Within mBEEF, orthorhombic ordered K0.5Na0.5Mg0.5Zn0.5P (No. 25) is found to have an energy of mixing from KNaMg2P2 and KNaZn2P2 in the P4mm structure of -7.956 meV/atom.